Computed values

PBEsol + non-self-consistent spin-orbit coupling on rescaled r2SCAN geometries gives a free-standing wire, 0.61 nm across and running along [111], of cubic W [Im-3m, No. 229] (5 atoms/cell, 300 K, I ∥ wire axis) (remark: not checked against measurements) a ballistic conductance Gb of 5.97 G₀, a ballistic conductance normalised to cross-sectional area of 1.61 ×10¹⁵ S/m², a ballistic conductance per area normalized to the bulk value of 1.85 and a bulk-normalized conductivity (CRTA, same τ as bulk) of 1.03.
RPBE on rescaled r2SCAN geometries gives a free-standing 0.8 nm diameter [100] nanowire of Al3Sc [Pm-3m] (12 atoms per repeat, as Al9Sc3, 300 K, current along the wire) (remark: not checked against measurements) a ballistic Landauer conductance at μ − EF = -0.2 eV of 2.00 G₀, a ballistic Landauer conductance at μ − EF = -0.1 eV of 3.04 G₀, a ballistic Landauer conductance at μ − EF = +0.1 eV of 4.33 G₀ and a ballistic Landauer conductance at μ − EF = +0.2 eV of 3.58 G₀.
RPBE on rescaled r2SCAN geometries gives a free-standing wire, 1.49 nm across and running along [111], of cubic NiAl intermetallic [Pm-3m, No. 221] (74 atoms/cell, cell formula Al37Ni37, 300 K, I ∥ wire axis) (remark: not checked against measurements) a ballistic Landauer conductance at μ − EF = -0.2 eV of 13.8 G₀, a ballistic Landauer conductance at μ − EF = -0.1 eV of 18.5 G₀, a ballistic Landauer conductance at μ − EF = +0.1 eV of 18.3 G₀ and a ballistic Landauer conductance at μ − EF = +0.2 eV of 16.7 G₀.
PBEsol + non-self-consistent spin-orbit coupling on rescaled r2SCAN geometries gives a free-standing wire, 0.99 nm across and running along [111], of cubic Au [Fm-3m, No. 225] (31 atoms/cell, 300 K, I ∥ wire axis) (remark: not checked against measurements) a ballistic Landauer conductance at μ − EF = -0.2 eV of 3.26 G₀, a ballistic Landauer conductance at μ − EF = -0.1 eV of 5.57 G₀, a ballistic Landauer conductance at μ − EF = +0.1 eV of 6.02 G₀ and a ballistic Landauer conductance at μ − EF = +0.2 eV of 5.30 G₀.
RPBE on rescaled r2SCAN geometries gives a free-standing wire, 0.83 nm across and running along [001], of tetragonal CuAl2 intermetallic [I4/mcm, No. 140] (18 atoms/cell, cell formula Al12Cu6, 300 K, I ∥ wire axis) (remark: not checked against measurements) a ballistic conductance Gb of 3.26 G₀, a ballistic conductance normalised to cross-sectional area of 0.451 ×10¹⁵ S/m², a ballistic conductance per area normalized to the bulk value of 0.399 and a bulk-normalized conductivity (CRTA, same τ as bulk) of 0.217.
PBEsol on rescaled r2SCAN geometries predicts that a free-standing wire, 0.46 nm across and running along [10-10], of hexagonal tantalum nitride (TaN) [P-6m2, No. 187] (8 atoms/cell, cell formula Ta4N4, 300 K, I ∥ wire axis) (remark: not checked against measurements; partly reconstructed from the ideal cut; gapped, so only thermal carriers conduct and the value is very unsure) has a ballistic conductance Gb of 0.000 G₀, a ballistic conductance normalised to cross-sectional area of 0.000 ×10¹⁵ S/m², a ballistic conductance per area normalized to the bulk value of 0.0002 and a bulk-normalized conductivity (CRTA, same τ as bulk) of 0.000.
r2SCAN predicts that a free-standing wire, 1.03 nm across and running along [100], of cubic Al [Fm-3m, No. 225] (21 atoms/cell, 300 K, I ∥ wire axis) (remark: not checked against measurements) has a ballistic Landauer conductance at μ − EF = -0.2 eV of 17.2 G₀, a ballistic Landauer conductance at μ − EF = -0.1 eV of 16.0 G₀, a ballistic Landauer conductance at μ − EF = +0.1 eV of 13.4 G₀ and a ballistic Landauer conductance at μ − EF = +0.2 eV of 12.7 G₀.
RPBE on rescaled r2SCAN geometries gives a free-standing wire, 0.8 nm across and running along [100], of tetragonal tantalum arsenide (TaAs) [I4_1md, No. 109] (10 atoms/cell, cell formula Ta5As5, 300 K, I ∥ wire axis) (remark: not checked against measurements; very sensitive to the Fermi level) a ballistic conductance Gb of 2.07 G₀, a ballistic conductance normalised to cross-sectional area of 0.312 ×10¹⁵ S/m², a ballistic conductance per area normalized to the bulk value of 7.71 and a bulk-normalized conductivity (CRTA, same τ as bulk) of 9.05.